* Sr2Pt3AgZn4 (space group P-4m2, #115): r²SCAN interband contribution to ε_2 at 3 eV 9.0, interband contribution to ε_2 at 5 eV 3.8
* SmCo2Ge2 (space group I4/mmm, #139): r²SCAN interband contribution to ε_2 at 3 eV 10, interband contribution to ε_2 at 5 eV 9.9
* Sc6RuGe2 (space group P-62m, #189): r²SCAN interband contribution to ε_2 at 3 eV 14, interband contribution to ε_2 at 5 eV 8.8
* Ti6Sn2S (space group P-62m): r²SCAN interband contribution to ε_2 at 3 eV 15, interband contribution to ε_2 at 5 eV 10
* Sr2CoGaN (space group P4/mmm, #123): r²SCAN interband contribution to ε_2 at 3 eV 7.0, interband contribution to ε_2 at 5 eV 3.9
* Fe2RhAu (space group P4/mmm): r²SCAN interband contribution to ε_2 at 3 eV 17, interband contribution to ε_2 at 5 eV 5.5
* ScPd8Ag2 (space group C2/m, #12): r²SCAN interband contribution to ε_2 at 0.5 eV 64, interband contribution to ε_2 at 0.75 eV 51, interband contribution to ε_2 at 1 eV 41, interband contribution to ε_2 at 1.25 eV 37, interband contribution to ε_2 at 1.5 eV 31, interband contribution to ε_2 at 2 eV 24
* Ag2Au3 (space group I4/mmm, #139): r²SCAN interband contribution to ε_2 at 3 eV 7.2, interband contribution to ε_2 at 5 eV 4.3
* Sr3Rh4Pb13 (space group Pm-3n, #223): r²SCAN interband contribution to ε_2 at 0.5 eV 91, interband contribution to ε_2 at 0.75 eV 48, interband contribution to ε_2 at 1 eV 42, interband contribution to ε_2 at 1.25 eV 33, interband contribution to ε_2 at 1.5 eV 31, interband contribution to ε_2 at 2 eV 22
* HfTaB2 (space group Amm2, #38): r²SCAN interband contribution to ε_2 at 0.5 eV 11, interband contribution to ε_2 at 0.75 eV 12, interband contribution to ε_2 at 1 eV 12, interband contribution to ε_2 at 1.25 eV 13, interband contribution to ε_2 at 1.5 eV 15, interband contribution to ε_2 at 2 eV 17
* Ta4Pt2C (space group Fd-3m, #227): r²SCAN interband contribution to ε_2 at 3 eV 14, interband contribution to ε_2 at 5 eV 12
* Cs2Yb2AsP (space group P4mm, #99): r2SCAN+rVV10 interband contribution to ε_2 at 0.5 eV 2.3, interband contribution to ε_2 at 0.75 eV 5.2, interband contribution to ε_2 at 1 eV 7.1, interband contribution to ε_2 at 1.25 eV 3.7, interband contribution to ε_2 at 1.5 eV 3.0, interband contribution to ε_2 at 2 eV 1.0
* MgPd9Al2 (space group P4/mmm, #123): r²SCAN interband contribution to ε_2 at 3 eV 11, interband contribution to ε_2 at 5 eV 5.0
* Ta4NiPt (space group P4/mcc, #124): r²SCAN interband contribution to ε_2 at 0.5 eV 70, interband contribution to ε_2 at 0.75 eV 48, interband contribution to ε_2 at 1 eV 40, interband contribution to ε_2 at 1.25 eV 40, interband contribution to ε_2 at 1.5 eV 34, interband contribution to ε_2 at 2 eV 23
* IrPdPt2 (space group P4/mmm, #123): r²SCAN interband contribution to ε_2 at 3 eV 12, interband contribution to ε_2 at 5 eV 4.5
* Zr2MoRu5B2 (space group P4/mbm, #127): r²SCAN interband contribution to ε_2 at 3 eV 30, interband contribution to ε_2 at 5 eV 13
* Y3Ni5Si (space group Imma, #74): r²SCAN interband contribution to ε_2 at 0.5 eV 76, interband contribution to ε_2 at 0.75 eV 54, interband contribution to ε_2 at 1 eV 36, interband contribution to ε_2 at 1.25 eV 27, interband contribution to ε_2 at 1.5 eV 25, interband contribution to ε_2 at 2 eV 17
* BaPt5Ga2 (space group Immm, #71): r²SCAN interband contribution to ε_2 at 3 eV 13, interband contribution to ε_2 at 5 eV 5.3
* La4CoInTe (space group Cmcm, #63): r²SCAN interband contribution to ε_2 at 0.5 eV 48, interband contribution to ε_2 at 0.75 eV 34, interband contribution to ε_2 at 1 eV 27, interband contribution to ε_2 at 1.25 eV 23, interband contribution to ε_2 at 1.5 eV 20, interband contribution to ε_2 at 2 eV 13
* HfZr2Rh (space group P4/mmm): r²SCAN interband contribution to ε_2 at 3 eV 12, interband contribution to ε_2 at 5 eV 9.2
* Mg3Pd (space group P63cm, #185): r²SCAN interband contribution to ε_2 at 3 eV 5.9, interband contribution to ε_2 at 5 eV 2.3
* Sr2AuIn7 (space group P4mm, #99): r²SCAN interband contribution to ε_2 at 3 eV 15, interband contribution to ε_2 at 5 eV 3.3
* Ba6Pb2NF (space group Fm-3m): r2SCAN+rVV10 interband contribution to ε_2 at 0.5 eV 15, interband contribution to ε_2 at 0.75 eV 14, interband contribution to ε_2 at 1 eV 13, interband contribution to ε_2 at 1.25 eV 11, interband contribution to ε_2 at 1.5 eV 11, interband contribution to ε_2 at 2 eV 14
* NiSn4 (space group Fddd, #70): r²SCAN interband contribution to ε_2 at 0.5 eV 77, interband contribution to ε_2 at 0.75 eV 54, interband contribution to ε_2 at 1 eV 42, interband contribution to ε_2 at 1.25 eV 39, interband contribution to ε_2 at 1.5 eV 43, interband contribution to ε_2 at 2 eV 34
* Y3ScPd2 (space group Immm): r²SCAN interband contribution to ε_2 at 3 eV 7.9, interband contribution to ε_2 at 5 eV 6.7
* Sr3Au2P4 (space group C2/m, #12): r²SCAN interband contribution to ε_2 at 3 eV 9.9, interband contribution to ε_2 at 5 eV 6.1
* Sr2Cu4Ga3Al (space group P-4m2, #115): r²SCAN interband contribution to ε_2 at 0.5 eV 80, interband contribution to ε_2 at 0.75 eV 33, interband contribution to ε_2 at 1 eV 30, interband contribution to ε_2 at 1.25 eV 26, interband contribution to ε_2 at 1.5 eV 23, interband contribution to ε_2 at 2 eV 14
* Y2AgSe (space group Cmcm, #63): r²SCAN interband contribution to ε_2 at 0.5 eV 60, interband contribution to ε_2 at 0.75 eV 42, interband contribution to ε_2 at 1 eV 28, interband contribution to ε_2 at 1.25 eV 21, interband contribution to ε_2 at 1.5 eV 16, interband contribution to ε_2 at 2 eV 6.7
* Mg3Ir4Si (space group I4/mmm, #139): r²SCAN interband contribution to ε_2 at 0.5 eV 29, interband contribution to ε_2 at 0.75 eV 9.2, interband contribution to ε_2 at 1 eV 4.6, interband contribution to ε_2 at 1.25 eV 5.2, interband contribution to ε_2 at 1.5 eV 6.9, interband contribution to ε_2 at 2 eV 13
* Y2Mg3Ru2 (space group C2/m, #12): r²SCAN interband contribution to ε_2 at 3 eV 13, interband contribution to ε_2 at 5 eV 5.7
* Mg3HfZr (space group P63mc): r²SCAN interband contribution to ε_2 at 0.5 eV 126, interband contribution to ε_2 at 0.75 eV 84, interband contribution to ε_2 at 1 eV 55, interband contribution to ε_2 at 1.25 eV 36, interband contribution to ε_2 at 1.5 eV 27, interband contribution to ε_2 at 2 eV 20
* Hf3Cu4Si4 (space group Immm, #71): r²SCAN interband contribution to ε_2 at 0.5 eV 43, interband contribution to ε_2 at 0.75 eV 23, interband contribution to ε_2 at 1 eV 20, interband contribution to ε_2 at 1.25 eV 20, interband contribution to ε_2 at 1.5 eV 17, interband contribution to ε_2 at 2 eV 19